Computed values

According to DFT-PBEsol, intermetallic ThCo2Sn2 (P4/nmm) (spins alternating (110) planes) has a mean atomic volume of 19.0 Å³/atom.